DFT results

Crystal & Theory & Remark & Enthalpy of the singlet transition state relative to the separated reactants at 298 K [kJ mol⁻¹] \\
\hline
homogeneous gas-phase silylation step BCl3 + SiH2Cl2 → BCl2SiHCl2 + HCl & r2SCAN-D4//ωB97X-D3(BJ) & not checked against measurements & 162.2 \\